Computed values

| Compound | Symmetry | System | Theory | Electronic density of states near the Fermi level (within about 0.2 eV) [states/eV per atom] | Mean magnitude of the group velocity on the Fermi surface [10⁵ m/s] | Isotropically averaged Drude plasma energy [eV] | ħω_p,ab [eV] | ω_p ∥ c [eV] | Product of resistivity and electron mean free path, averaged over directions [10⁻¹⁶ Ω m²] |
|---|---|---|---|---|---|---|---|---|---|
| LaY3 | P-6m2, no. 187 | on the lattice of LaSc3 | PBEsol | 1.459 | 2.815 | 4.024 | 3.860 | 4.332 | 10.49 |